compound  space group  theory  result
ordered Mg2Ga0.5Al0.5  No. 38  DFT-r2SCAN  imaginary dielectric function ε2 (interband only) at 0.5 eV 108; imaginary dielectric function ε2 (interband only) at 0.75 eV 73; imaginary dielectric function ε2 (interband only) at 1 eV 58; imaginary dielectric function ε2 (interband only) at 1.25 eV 41; imaginary dielectric function ε2 (interband only) at 1.5 eV 45; imaginary dielectric function ε2 (interband only) at 2 eV 20
intermetallic YNi4Zn8  No. 139  DFT-r2SCAN  imaginary dielectric function ε2 (interband only) at 3 eV 15; imaginary dielectric function ε2 (interband only) at 5 eV 6.4
Mg2IrGe2 (magnesium iridium germanide)  No. 12  DFT-r2SCAN  imaginary dielectric function ε2 (interband only) at 3 eV 13; imaginary dielectric function ε2 (interband only) at 5 eV 7.5
intermetallic SrAl5  No. 191  DFT-r2SCAN  imaginary dielectric function ε2 (interband only) at 3 eV 12; imaginary dielectric function ε2 (interband only) at 5 eV 2.9
La6Sb2AsSe3  C2/m  r2SCAN+rVV10  imaginary dielectric function ε2 (interband only) at 0.5 eV 10; imaginary dielectric function ε2 (interband only) at 0.75 eV 2.7; imaginary dielectric function ε2 (interband only) at 1 eV 1.2; imaginary dielectric function ε2 (interband only) at 1.25 eV 0.74; imaginary dielectric function ε2 (interband only) at 1.5 eV 0.67; imaginary dielectric function ε2 (interband only) at 2 eV 4.2
intermetallic Ta2FeCo3  No. 166  DFT-r2SCAN  imaginary dielectric function ε2 (interband only) at 3 eV 18; imaginary dielectric function ε2 (interband only) at 5 eV 9.5
intermetallic AuIn6Sn2  No. 189  DFT-r2SCAN  imaginary dielectric function ε2 (interband only) at 0.5 eV 161; imaginary dielectric function ε2 (interband only) at 0.75 eV 102; imaginary dielectric function ε2 (interband only) at 1 eV 95; imaginary dielectric function ε2 (interband only) at 1.25 eV 59; imaginary dielectric function ε2 (interband only) at 1.5 eV 45; imaginary dielectric function ε2 (interband only) at 2 eV 27
Ce3Ni2B2N3  I4/mmm  DFT-r2SCAN  imaginary dielectric function ε2 (interband only) at 0.5 eV 43; imaginary dielectric function ε2 (interband only) at 0.75 eV 31; imaginary dielectric function ε2 (interband only) at 1 eV 24; imaginary dielectric function ε2 (interband only) at 1.25 eV 18; imaginary dielectric function ε2 (interband only) at 1.5 eV 13; imaginary dielectric function ε2 (interband only) at 2 eV 11
intermetallic LiPd6Bi  No. 123  DFT-r2SCAN  imaginary dielectric function ε2 (interband only) at 0.5 eV 43; imaginary dielectric function ε2 (interband only) at 0.75 eV 41; imaginary dielectric function ε2 (interband only) at 1 eV 45; imaginary dielectric function ε2 (interband only) at 1.25 eV 51; imaginary dielectric function ε2 (interband only) at 1.5 eV 39; imaginary dielectric function ε2 (interband only) at 2 eV 25
Pd6AlSb2 (palladium aluminum antimonide)  No. 189  DFT-r2SCAN  imaginary dielectric function ε2 (interband only) at 3 eV 11; imaginary dielectric function ε2 (interband only) at 5 eV 7.0
intermetallic BaCa2MgPt  No. 123  DFT-r2SCAN  imaginary dielectric function ε2 (interband only) at 0.5 eV 23; imaginary dielectric function ε2 (interband only) at 0.75 eV 22; imaginary dielectric function ε2 (interband only) at 1 eV 23; imaginary dielectric function ε2 (interband only) at 1.25 eV 20; imaginary dielectric function ε2 (interband only) at 1.5 eV 17; imaginary dielectric function ε2 (interband only) at 2 eV 10
intermetallic ThRh2Cd  No. 123  DFT-r2SCAN  imaginary dielectric function ε2 (interband only) at 3 eV 16; imaginary dielectric function ε2 (interband only) at 5 eV 12
ordered Ti2Se2.5S0.5  No. 12  DFT-r2SCAN  imaginary dielectric function ε2 (interband only) at 3 eV 7.7; imaginary dielectric function ε2 (interband only) at 5 eV 7.0
Sc2NiSi3 (scandium nickel silicide)  No. 69  DFT-r2SCAN  imaginary dielectric function ε2 (interband only) at 0.5 eV 37; imaginary dielectric function ε2 (interband only) at 0.75 eV 26; imaginary dielectric function ε2 (interband only) at 1 eV 16; imaginary dielectric function ε2 (interband only) at 1.25 eV 17; imaginary dielectric function ε2 (interband only) at 1.5 eV 19; imaginary dielectric function ε2 (interband only) at 2 eV 19
intermetallic LaMgFeAl2  No. 123  DFT-r2SCAN  imaginary dielectric function ε2 (interband only) at 0.5 eV 18; imaginary dielectric function ε2 (interband only) at 0.75 eV 14; imaginary dielectric function ε2 (interband only) at 1 eV 25; imaginary dielectric function ε2 (interband only) at 1.25 eV 22; imaginary dielectric function ε2 (interband only) at 1.5 eV 18; imaginary dielectric function ε2 (interband only) at 2 eV 17
BaPtBiAs  Cmcm  r2SCAN+rVV10  imaginary dielectric function ε2 (interband only) at 3 eV 8.8; imaginary dielectric function ε2 (interband only) at 5 eV 8.8
intermetallic Mg4Ga5Al2  No. 10  DFT-r2SCAN  imaginary dielectric function ε2 (interband only) at 3 eV 10; imaginary dielectric function ε2 (interband only) at 5 eV 2.1
intermetallic SrIrCu  No. 74  DFT-r2SCAN  imaginary dielectric function ε2 (interband only) at 3 eV 11; imaginary dielectric function ε2 (interband only) at 5 eV 6.3
Sc2NiSi (scandium nickel silicide)  No. 38  DFT-r2SCAN  imaginary dielectric function ε2 (interband only) at 3 eV 10; imaginary dielectric function ε2 (interband only) at 5 eV 6.8
NiRh4Ir5  P4/mmm  DFT-r2SCAN  imaginary dielectric function ε2 (interband only) at 3 eV 15; imaginary dielectric function ε2 (interband only) at 5 eV 4.3
La2RhAs2 (lanthanum rhodium arsenide)  No. 194  r2SCAN+rVV10  imaginary dielectric function ε2 (interband only) at 3 eV 8.3; imaginary dielectric function ε2 (interband only) at 5 eV 7.6
U3Fe2Ge7 (uranium iron germanide)  No. 65  DFT-r2SCAN  imaginary dielectric function ε2 (interband only) at 0.5 eV 51; imaginary dielectric function ε2 (interband only) at 0.75 eV 40; imaginary dielectric function ε2 (interband only) at 1 eV 31; imaginary dielectric function ε2 (interband only) at 1.25 eV 28; imaginary dielectric function ε2 (interband only) at 1.5 eV 26; imaginary dielectric function ε2 (interband only) at 2 eV 21
Y2Zn2GeSi  Pmmn  DFT-r2SCAN  imaginary dielectric function ε2 (interband only) at 3 eV 12; imaginary dielectric function ε2 (interband only) at 5 eV 9.8
Sc3ZnO (scandium zinc oxide)  No. 176  DFT-r2SCAN  imaginary dielectric function ε2 (interband only) at 0.5 eV 47; imaginary dielectric function ε2 (interband only) at 0.75 eV 32; imaginary dielectric function ε2 (interband only) at 1 eV 34; imaginary dielectric function ε2 (interband only) at 1.25 eV 23; imaginary dielectric function ε2 (interband only) at 1.5 eV 17; imaginary dielectric function ε2 (interband only) at 2 eV 14
C1 N2 Zr3  No. 71  DFT-r2SCAN  imaginary dielectric function ε2 (interband only) at 3 eV 2.5; imaginary dielectric function ε2 (interband only) at 5 eV 8.9
intermetallic Ba2AgAl2  No. 15  DFT-r2SCAN  imaginary dielectric function ε2 (interband only) at 3 eV 10; imaginary dielectric function ε2 (interband only) at 5 eV 3.7
Sc5RhAg4  P4/mmm  DFT-r2SCAN  imaginary dielectric function ε2 (interband only) at 0.5 eV 47; imaginary dielectric function ε2 (interband only) at 0.75 eV 18; imaginary dielectric function ε2 (interband only) at 1 eV 11; imaginary dielectric function ε2 (interband only) at 1.25 eV 7.3; imaginary dielectric function ε2 (interband only) at 1.5 eV 6.8; imaginary dielectric function ε2 (interband only) at 2 eV 6.3
Hf2Ta2AlC3 (hafnium tantalum aluminum carbide)  No. 194  DFT-r2SCAN  imaginary dielectric function ε2 (interband only) at 3 eV 16; imaginary dielectric function ε2 (interband only) at 5 eV 9.8
intermetallic MgZr3Ti  No. 12  DFT-r2SCAN  imaginary dielectric function ε2 (interband only) at 0.5 eV 72; imaginary dielectric function ε2 (interband only) at 0.75 eV 59; imaginary dielectric function ε2 (interband only) at 1 eV 51; imaginary dielectric function ε2 (interband only) at 1.25 eV 43; imaginary dielectric function ε2 (interband only) at 1.5 eV 34; imaginary dielectric function ε2 (interband only) at 2 eV 24
B1 Ge1 Ta2  No. 194  DFT-r2SCAN  imaginary dielectric function ε2 (interband only) at 0.5 eV 19; imaginary dielectric function ε2 (interband only) at 0.75 eV 19; imaginary dielectric function ε2 (interband only) at 1 eV 19; imaginary dielectric function ε2 (interband only) at 1.25 eV 19; imaginary dielectric function ε2 (interband only) at 1.5 eV 19; imaginary dielectric function ε2 (interband only) at 2 eV 17
Hf2W2C3  C2/m  DFT-r2SCAN  imaginary dielectric function ε2 (interband only) at 0.5 eV 54; imaginary dielectric function ε2 (interband only) at 0.75 eV 31; imaginary dielectric function ε2 (interband only) at 1 eV 23; imaginary dielectric function ε2 (interband only) at 1.25 eV 20; imaginary dielectric function ε2 (interband only) at 1.5 eV 17; imaginary dielectric function ε2 (interband only) at 2 eV 13
V6MoGe (vanadium molybdenum germanide)  No. 65  DFT-r2SCAN  imaginary dielectric function ε2 (interband only) at 0.5 eV 73; imaginary dielectric function ε2 (interband only) at 0.75 eV 66; imaginary dielectric function ε2 (interband only) at 1 eV 56; imaginary dielectric function ε2 (interband only) at 1.25 eV 47; imaginary dielectric function ε2 (interband only) at 1.5 eV 32; imaginary dielectric function ε2 (interband only) at 2 eV 26